Relaxed structures from a DFT study of the gas-phase oxidative addition RuCl4 + SiH2Cl2 → Ru(SiH2Cl)Cl5

They can include metastable forms and fragments. Learned potentials proposed many of the starting structures.

A free molecule (6 Cl, 2 H, 1 Ru and 1 Si atoms, singlet), relaxed in ωB97X-D3(BJ):
10
pbc="F F F"
Ru 0.345 -0.718 0.514
Cl -0.04 -2.071 -1.196
Cl -0.428 -2.772 2.409
Cl 2.357 -0.217 -0.314
Cl 0.643 0.731 2.162
Cl -1.862 -0.926 1.135
Si -0.044 1.197 -0.979
H 0.308 0.758 -2.335
H 0.734 2.327 -0.456
Cl -2.014 1.689 -0.941
